First-principles data

According to HLE17, V substituting for Sc in wolframite-type ScTaO4 (space group P2/c) (1 in 4) has a net magnetic moment of the simulation cell (spin only) of 1.996 μ_B and a largest local spin magnetic moment μ_spin of 1.923 μ_B. According to r2SCAN+D3(BJ)-ATM, Hf substituting for Li in ferroelectric LiNbO3 (space group R3c) (1 in 8) has a net magnetic moment of the simulation cell (spin only) of 3 μ_B and a largest local spin magnetic moment μ_spin of 0.260 μ_B.